Computed values

Calculations on rock-salt magnesia with hybrid DFT (HSE06) yield an ε_inf of 2.97, a refraction index of 1.72, a birefringence δ of 0.000, a below-gap reflectance of 0.071 and an electronic polarizability of 1.76 Å³ per formula unit. In experiments on it, the electronic permittivity is 2.944 (single crystal, 300 K) and the refractive index is 1.736 (mean index).